[transition-state theory on r2SCAN+rVV10 (no better than guessing on published processes)] uncovered TiN(100) compared with amorphous SiO2 having an OH density of 4.1 nm⁻², initial uptake of MoCl5 after the inhibitor CF3COOH (100 Pa; a layer with a one-molecule gap in each cell wherever it stays), p_precursor = 10 Pa (remark: this method missed its lab check on sticking probabilities; first steps on ideal surfaces, not a film's selectivity; one patch of a glass that a learned potential made; the limits are for a further step that takes 1 s or no time; the slab has a lower form; this approach missed its lab check on selectivity; uptake on TiN(100) is rough): lower limit of log10 of the uptake rate on TiN(100) over that on SiO2 (250 °C) = -1.9, upper limit of log10 of the uptake rate on TiN(100) over that on SiO2 (250 °C) = 1.0